First-principles data

compound, system, theory, remark, result
gas-phase proton-transfer reaction Mo(OH)3Cl + H2O → Mo(OH)4 + HCl, -, ωB97M-V//ωB97X-D3(BJ), this method missed its lab check on transition metals' reaction enthalpies, reaction enthalpy at 298 K 70.2 kJ/mol; Gibbs energy of reaction at 100 °C and 1 bar 65.6 kJ/mol; Gibbs energy of reaction at 200 °C and 1 bar 64.4 kJ/mol; Gibbs energy of reaction at 300 °C and 1 bar 63.1 kJ/mol; Gibbs energy of reaction at 400 °C and 1 bar 61.7 kJ/mol
vapor-phase ligand metathesis of HfH2(CH3O)2 with SiH4 giving HfH3(CH3O) and SiH3OCH3, -, CCSD(T)//ωB97X-D3(BJ), not checked against measurements, reaction enthalpy at 298 K 127.4 kJ/mol
gas-phase silylation Rh(MeCp)(chd) + SiH4 → Rh(SiH3)(chd) + MeCpH, "MeCpH: 1-methylcyclopentadiene, chd: 1,3-cyclohexadiene", ωB97M-V//ωB97X-D3(BJ), not checked against measurements, reaction enthalpy at 298 K 194.3 kJ/mol; Gibbs energy of reaction at 100 °C and 1 bar 169.7 kJ/mol; Gibbs energy of reaction at 200 °C and 1 bar 163.0 kJ/mol; Gibbs energy of reaction at 300 °C and 1 bar 156.5 kJ/mol; Gibbs energy of reaction at 400 °C and 1 bar 149.9 kJ/mol
gas-phase proton-transfer reaction RuCl2(CO)3 + HCOOH → Ru(HCOO)Cl(CO)3 + HCl, -, ωB97M-V//ωB97X-D3(BJ), this method missed its lab check on transition metals' reaction enthalpies, reaction enthalpy at 298 K -47.8 kJ/mol; Gibbs energy of reaction at 100 °C and 1 bar -31.6 kJ/mol; Gibbs energy of reaction at 200 °C and 1 bar -27.7 kJ/mol; Gibbs energy of reaction at 300 °C and 1 bar -24.0 kJ/mol; Gibbs energy of reaction at 400 °C and 1 bar -20.4 kJ/mol
gas-phase proton-transfer reaction BCl2F + HF → BClF2 + HCl, -, PW6B95-D3(BJ)//ωB97X-D3(BJ), -, reaction enthalpy at 298 K -65.6 kJ/mol
the gas-phase protolysis TaH2Cp2Cl + HCl → TaHCp2Cl2 + H2, -, PW6B95-D3(BJ)//ωB97X-D3(BJ), the same calculation in ωB97M-V missed its lab check on transition metals' reaction enthalpies, reaction enthalpy at 298 K -83.1 kJ/mol
"MoI4 + N2H4 → Mo(NH2)2I4 (gas phase, oxidative addition)", -, r2SCAN-D4//ωB97X-D3(BJ), the same calculation in ωB97M-V missed its lab check on transition metals' reaction enthalpies, reaction enthalpy at 298 K -76.5 kJ/mol
gas-phase abstraction Ru(MeCp)2 + OH → Ru(cyclo[C(CH2)CHCHCHCH])(MeCp) + H2O, -, r2SCAN-D4//ωB97X-D3(BJ), the same calculation in ωB97M-V missed its lab check on transition metals' reaction enthalpies, reaction enthalpy at 298 K -113.8 kJ/mol
the gas-phase protolysis MoCl5 + HBr → MoBrCl4 + HCl, -, r2SCAN-D4//ωB97X-D3(BJ), the same calculation in ωB97M-V missed its lab check on transition metals' reaction enthalpies, reaction enthalpy at 298 K -5.7 kJ/mol
gas-phase proton-transfer reaction ZrCl4 + CH3SH → Zr(CH3S)Cl3 + HCl, -, PW6B95-D3(BJ)//ωB97X-D3(BJ), the same calculation in ωB97M-V missed its lab check on transition metals' reaction enthalpies, reaction enthalpy at 298 K 57.7 kJ/mol
the gas-phase protolysis MoO2F2 + HN(CH3)2 → MoO2(N(CH3)2)F + HF, -, PBE0-D3(BJ)//ωB97X-D3(BJ), the same calculation in ωB97M-V missed its lab check on transition metals' reaction enthalpies, reaction enthalpy at 298 K 9.3 kJ/mol
vapor-phase ligand metathesis of MoOF4 with Zn(C2H5)2 giving MoO(C2H5)F3 and Zn(C2H5)F, -, r2SCAN-D4//ωB97X-D3(BJ), not checked against measurements, reaction enthalpy at 298 K -1.8 kJ/mol